am-InGaZnO4, In atom (neighbours O at 2.14, 2.16, 2.31 and 2.43 Å; nearest metal Zn at 3.01 Å; 2.47 Å from the defect) with the most spin in its sphere at an O vacancy holding one H (charge 0; as H on metal; the missing O was bonded to 1 In, 1 Ga and 1 Zn; nearest metals Ga at 1.8 Å, Zn at 2.1 Å, In at 2.5 Å, Zn at 2.7 Å and Zn at 3.2 Å)
functional: LAK on r²SCAN geometries
remark: a learned potential made the glass; it may ionize in a larger cell; this form is never the stable one in HSE06
net s spin on the atom (in its PAW sphere): 0.192 electrons
net p spin on the atom (in its PAW sphere): 0.062 electrons
net d spin on the atom (in its PAW sphere): 0.001 electrons

amorphous In-Zn oxide (In:Zn = 1:3), Zn atom (neighbours O at 1.90, 1.97 and 1.99 Å; H at 1.70 Å; nearest metal Zn at 2.85 Å; 1.7 Å from the defect) at interstitial H (charge 0; as H on metal; nearest metals Zn at 1.6 Å, Zn at 1.7 Å, Zn at 2.8 Å, In at 2.9 Å and Zn at 3.4 Å)
functional: LAK on r²SCAN geometries
remark: a learned potential made the glass; the structure isn't a minimum in HSE06; this form is never the stable one in HSE06
net s spin on the atom (in its PAW sphere): -0.004 electrons
net p spin on the atom (in its PAW sphere): 0.010 electrons
net d spin on the atom (in its PAW sphere): 0.032 electrons

amorphous InZnO_x (In/Zn = 1/2), In atom (neighbours O at 2.07, 2.12, 2.14, 2.19 and 2.24 Å; nearest metal Zn at 3.04 Å; 3.31 Å from the defect) at interstitial H (charge 0; as H on metal; nearest metals Zn at 1.7 Å, Zn at 1.8 Å, Zn at 2.5 Å, Zn at 3.1 Å and In at 3.3 Å)
functional: LAK on r²SCAN geometries
remark: a learned potential made the glass; the structure isn't a minimum in HSE06; this form is never the stable one in HSE06
net s spin on the atom (in its PAW sphere): -0.002 electrons
net p spin on the atom (in its PAW sphere): -0.002 electrons
net d spin on the atom (in its PAW sphere): 0.000 electrons

am-Ga2O3, O atom (neighbours Ga at 1.80 Å (which has 4 O), Ga at 1.89 Å (4 O), Ga at 2.22 Å (4 O); 2.21 Å from the defect) at an O vacancy (charge +1; the missing O was bonded to 3 Ga; nearest metals Ga at 1.5 Å, Ga at 1.8 Å, Ga at 2.3 Å, Ga at 3.2 Å and Ga at 3.3 Å)
functional: r2SCAN
remark: a learned potential made the glass; this form is never the stable one in HSE06
net s spin on the atom (in its PAW sphere): 0.006 electrons
net p spin on the atom (in its PAW sphere): 0.056 electrons